First-principles data

At the DFT (r2SCAN) level, K16Na16(TeSO2)(TeO3)15 in P1, #1 shows a ρ_calc of 3.47 g cm⁻³, a signed distance to the hull of all other phases (positive above) of 65 meV/atom and an E_coh of 3.70 eV atom⁻¹.
At the r2SCAN+rVV10 level, Dy2AsS in Pmmn shows a ρ_calc of 8.00 g cm⁻³, a signed distance to the hull of all other phases (positive above) of 3 meV/atom and an electronic density of states at the Fermi level N(EF) of 0.29 per eV per atom.
According to r2SCAN+rVV10, WSi8As7S8 in P1, #1 has a ρ_calc of 3.75 g cm⁻³, a signed distance to the hull of all other phases (positive above) of 241 meV/atom and an E_coh of 4.08 eV atom⁻¹.
At the DFT (r2SCAN) level, Zr4FePt in I422, #97 shows a ρ_calc of 8.59 g cm⁻³, a signed distance to the hull of all other phases (positive above) of 60 meV/atom, an E_coh of 5.93 eV atom⁻¹ and an electronic density of states at the Fermi level N(EF) of 0.99 per eV per atom.
According to optB86b-vdW, Rb2HgTe2 in Ibam, #72 has a ρ_calc of 5.05 g cm⁻³ and a signed distance to the hull of all other phases (positive above) of -31 meV/atom.
According to r2SCAN+rVV10, CuAlGeTe4 in I-4, #82 has a ρ_calc of 5.49 g cm⁻³, a signed distance to the hull of all other phases (positive above) of -3 meV/atom and an E_coh of 3.39 eV atom⁻¹.
According to DFT (r2SCAN), LaMgPdSi2 in P4/nmm, #129 has a ρ_calc of 5.39 g cm⁻³, a signed distance to the hull of all other phases (positive above) of 42 meV/atom, an E_coh of 4.57 eV atom⁻¹ and an electronic density of states at the Fermi level N(EF) of 0.28 per eV per atom.
At the r2SCAN+rVV10 level, B-gadolinium oxide shows a ρ_calc of 8.41 g cm⁻³, a signed distance to the hull of all other phases (positive above) of 8 meV/atom and an E_coh of 7.18 eV atom⁻¹. In experiments on it, the density is 8.22 g/cm³ (monoclinic).
At the DFT (r2SCAN) level, ordered Ba0.8Ca0.2TiO3 in P4/mmm, #123 shows a ρ_calc of 5.69 g cm⁻³, a signed distance to the hull of all other phases (positive above) of 22 meV/atom and an E_coh of 6.44 eV atom⁻¹.
According to DFT (r2SCAN), Cd2ZnTe3 in Cc, #9 has a ρ_calc of 5.68 g cm⁻³, a signed distance to the hull of all other phases (positive above) of 5 meV/atom and an E_coh of 2.30 eV atom⁻¹.
At the DFT (r2SCAN) level, TaGe in P213, #198 shows a ρ_calc of 12.64 g cm⁻³, a signed distance to the hull of all other phases (positive above) of 17 meV/atom, an E_coh of 6.20 eV atom⁻¹ and an electronic density of states at the Fermi level N(EF) of 0.31 per eV per atom.
According to r2SCAN+U, Y3U2O10 in C2/m, #12 has a ρ_calc of 7.94 g cm⁻³ and a signed distance to the hull of all other phases (positive above) of 11 meV/atom.
According to r2SCAN+rVV10, Sc2Mn4Al3C3 in C2/c, #15 has a ρ_calc of 4.76 g cm⁻³, a signed distance to the hull of all other phases (positive above) of 7 meV/atom, an E_coh of 5.14 eV atom⁻¹ and an electronic density of states at the Fermi level N(EF) of 0.39 per eV per atom.
At the DFT (r2SCAN) level, NaSr2 in C2/m, #12 shows a ρ_calc of 2.19 g cm⁻³, a signed distance to the hull of all other phases (positive above) of 21 meV/atom and an electronic density of states at the Fermi level N(EF) of 0.73 per eV per atom.
At the rev-vdW-DF2 level, terbium tritelluride in Cmcm, #63 shows a ρ_calc of 7.52 g cm⁻³, a signed distance to the hull of all other phases (positive above) of -19 meV/atom and an electronic density of states at the Fermi level N(EF) of 0.24 per eV per atom.
At the DFT (r2SCAN) level, LaMg4Al2 in P42/mnm, #136 shows a ρ_calc of 2.90 g cm⁻³, a signed distance to the hull of all other phases (positive above) of 67 meV/atom, an E_coh of 2.73 eV atom⁻¹ and an electronic density of states at the Fermi level N(EF) of 0.59 per eV per atom.
At the r2SCAN+rVV10 level, La3PtSn in Pnma, #62 shows a ρ_calc of 7.71 g cm⁻³, a signed distance to the hull of all other phases (positive above) of 77 meV/atom, an E_coh of 5.35 eV atom⁻¹ and an electronic density of states at the Fermi level N(EF) of 0.88 per eV per atom.
According to DFT (r2SCAN), orthorhombic bismuth metasilicate in Cmc21, #36 has a ρ_calc of 7.82 g cm⁻³, a signed distance to the hull of all other phases (positive above) of 11 meV/atom and an E_coh of 4.91 eV atom⁻¹.
At the DFT (r2SCAN) level, Nb16V15SbO80 in Cm shows a ρ_calc of 3.27 g cm⁻³, a signed distance to the hull of all other phases (positive above) of 12 meV/atom and an E_coh of 6.27 eV atom⁻¹.
According to r2SCAN+rVV10, scandium(III) telluride in Fddd, #70 (no spin) has a ρ_calc of 5.29 g cm⁻³ and an E_coh of 4.63 eV atom⁻¹. In experiments on Sc2Te3 (hexagonal), the density is 5.29 g/cm³ (298 K). In experiments on Sc2Te3 (phase not stated), the cohesive energy is 4.38 eV per atom (heats of formation).
At the DFT (r2SCAN) level, InSnTe in R-3m, #166 shows a ρ_calc of 5.39 g cm⁻³, a signed distance to the hull of all other phases (positive above) of 14 meV/atom and an E_coh of 2.95 eV atom⁻¹.
At the DFT (r2SCAN) level, HfCoSi in Pnma, #62 shows a ρ_calc of 10.28 g cm⁻³, a signed distance to the hull of all other phases (positive above) of -51 meV/atom, an E_coh of 6.08 eV atom⁻¹ and an electronic density of states at the Fermi level N(EF) of 0.40 per eV per atom.
According to DFT (r2SCAN), Zr9C4O2 in C2/m, #12 has a ρ_calc of 6.54 g cm⁻³, an E_coh of 7.15 eV atom⁻¹ and an electronic density of states at the Fermi level N(EF) of 0.411 per eV per atom.
At the DFT (r2SCAN) level, NdPdZn in P-62m, #189 shows a ρ_calc of 8.40 g cm⁻³, a signed distance to the hull of all other phases (positive above) of 12 meV/atom and an electronic density of states at the Fermi level N(EF) of 0.63 per eV per atom.